{"formula": "zinc blende gallium(III) arsenide", "sg": "F4̄3m", "case": "zinc at the gallium position next to a gallium monovacancy, lowest-energy structure on the migration pathway", "xc": "GGA-PBEsol", "remark": "the pair may not be bound; a rival form or path lies close; the same calculation in r2SCAN missed its lab check", "lowest principal value of the elastic dipole (positive if it expands the crystal) (charge -4, Fermi level at the valence band top) [eV]": -8.0, "middle principal value of the elastic dipole (positive if it expands the crystal) (charge -4, Fermi level at the valence band top) [eV]": -7.4, "highest principal value of the elastic dipole (positive if it expands the crystal) (charge -4, Fermi level at the valence band top) [eV]": -7.4}
{"formula": "4H-carborundum", "case": "aluminum at the silicon position next to a silicon-on-carbon antisite, lowest-energy configuration for each charge state", "xc": "DD-r2SCAN", "remark": "the pair may not be bound; not checked against measurements", "lowest principal value of the elastic dipole (positive if it expands the crystal) (charge -1, Fermi level at the valence band top) [eV]": 27.4, "middle principal value of the elastic dipole (positive if it expands the crystal) (charge -1, Fermi level at the valence band top) [eV]": 27.5, "highest principal value of the elastic dipole (positive if it expands the crystal) (charge -1, Fermi level at the valence band top) [eV]": 27.5}
{"formula": "zinc blende gallium(III) antimonide", "case": "gallium-on-antimony antisite next to tellurium at the antimony position, lowest-energy configuration for each charge state", "xc": "r²SCAN", "remark": "not checked against measurements", "lowest principal value of the elastic dipole (positive if it expands the crystal) (charge -1, Fermi level at the valence band top) [eV]": -2.2, "middle principal value of the elastic dipole (positive if it expands the crystal) (charge -1, Fermi level at the valence band top) [eV]": -2.0, "highest principal value of the elastic dipole (positive if it expands the crystal) (charge -1, Fermi level at the valence band top) [eV]": -1.5}
{"formula": "wurtzite gallium(III) nitride", "case": "boron at the gallium position next to magnesium at the gallium position, lowest-energy configuration for each charge state", "xc": "DD-r2SCAN", "remark": "not checked against measurements", "lowest principal value of the elastic dipole (positive if it expands the crystal) (charge 0) [eV]": -11.0, "middle principal value of the elastic dipole (positive if it expands the crystal) (charge 0) [eV]": -5.1, "highest principal value of the elastic dipole (positive if it expands the crystal) (charge 0) [eV]": 2.8}
{"formula": "beta-gallia", "case": "beryllium at the gallium position next to zinc at the gallium position, lowest-energy configuration for each charge state", "xc": "r²SCAN", "remark": "the supercell may bias an open shell's anisotropy; not checked against measurements", "lowest principal value of the elastic dipole (positive if it expands the crystal) (charge -1, Fermi level at the valence band top) [eV]": -5.7, "middle principal value of the elastic dipole (positive if it expands the crystal) (charge -1, Fermi level at the valence band top) [eV]": -5.3, "highest principal value of the elastic dipole (positive if it expands the crystal) (charge -1, Fermi level at the valence band top) [eV]": -2.2}
{"formula": "wurtzite beryllia", "sg": "P6₃mc", "case": "sulfur at the oxygen position next to an oxygen monovacancy, lowest-energy structure on the migration pathway", "xc": "r²SCAN", "remark": "a rival form or path lies close; not checked against measurements", "lowest principal value of the elastic dipole (positive if it expands the crystal) (charge +2, Fermi level at the valence band top) [eV]": 19.9, "middle principal value of the elastic dipole (positive if it expands the crystal) (charge +2, Fermi level at the valence band top) [eV]": 22.2, "highest principal value of the elastic dipole (positive if it expands the crystal) (charge +2, Fermi level at the valence band top) [eV]": 31.8}
{"formula": "low quartz (silicon dioxide)", "case": "aluminum at the silicon position next to carbon at the oxygen position, lowest-energy configuration for each charge state", "xc": "DD-r2SCAN", "remark": "depends on the cell's size; not checked against measurements", "lowest principal value of the elastic dipole (positive if it expands the crystal) (charge +1, Fermi level at the valence band top) [eV]": -19.5, "middle principal value of the elastic dipole (positive if it expands the crystal) (charge +1, Fermi level at the valence band top) [eV]": 6.7, "highest principal value of the elastic dipole (positive if it expands the crystal) (charge +1, Fermi level at the valence band top) [eV]": 12.3}
{"formula": "cubic yttrium(III) oxide", "sg": "Ia3̄", "case": "germanium at the yttrium position next to a native oxygen interstitial, lowest-energy configuration for each charge state", "xc": "DD-r2SCAN", "remark": "not checked against measurements", "lowest principal value of the elastic dipole (positive if it expands the crystal) (charge +1, Fermi level at the valence band top) [eV]": -8.9, "middle principal value of the elastic dipole (positive if it expands the crystal) (charge +1, Fermi level at the valence band top) [eV]": -7.5, "highest principal value of the elastic dipole (positive if it expands the crystal) (charge +1, Fermi level at the valence band top) [eV]": -1.7}
{"formula": "zinc blende boron nitride", "case": "carbon at the boron position next to oxygen at the nitrogen position, lowest-energy configuration for each charge state", "xc": "DD-r2SCAN", "remark": "not checked against measurements", "lowest principal value of the elastic dipole (positive if it expands the crystal) (charge +1, Fermi level at the valence band top) [eV]": -5.2, "middle principal value of the elastic dipole (positive if it expands the crystal) (charge +1, Fermi level at the valence band top) [eV]": -5.2, "highest principal value of the elastic dipole (positive if it expands the crystal) (charge +1, Fermi level at the valence band top) [eV]": 19.1}
{"formula": "α-aluminium oxide", "sg": "R3̄c", "case": "hafnium at the aluminum position next to silicon at the aluminum position, lowest-energy configuration for each charge state", "xc": "HSE", "remark": "the pair may not be bound; not checked against measurements", "lowest principal value of the elastic dipole (positive if it expands the crystal) (charge +2, Fermi level at the valence band top) [eV]": 7.6, "middle principal value of the elastic dipole (positive if it expands the crystal) (charge +2, Fermi level at the valence band top) [eV]": 10.4, "highest principal value of the elastic dipole (positive if it expands the crystal) (charge +2, Fermi level at the valence band top) [eV]": 22.9}
{"formula": "ferroelectric orthorhombic hafnium dioxide", "case": "yttrium at the hafnium position next to hydrogen at an interstitial site, lowest-energy configuration for each charge state", "xc": "DD-r2SCAN", "remark": "not checked against measurements", "lowest principal value of the elastic dipole (positive if it expands the crystal) (charge -2, Fermi level at the valence band top) [eV]": 6.8, "middle principal value of the elastic dipole (positive if it expands the crystal) (charge -2, Fermi level at the valence band top) [eV]": 12.4, "highest principal value of the elastic dipole (positive if it expands the crystal) (charge -2, Fermi level at the valence band top) [eV]": 24.9}
{"formula": "zinc blende aluminium arsenide", "sg": "F4̄3m", "case": "bromine at an interstitial site, lowest-energy structure on the migration pathway", "xc": "GGA-PBEsol", "remark": "not checked against measurements", "lowest principal value of the elastic dipole (positive if it expands the crystal) (charge +1, Fermi level at the valence band top) [eV]": 5.8, "middle principal value of the elastic dipole (positive if it expands the crystal) (charge +1, Fermi level at the valence band top) [eV]": 7.0, "highest principal value of the elastic dipole (positive if it expands the crystal) (charge +1, Fermi level at the valence band top) [eV]": 20.7}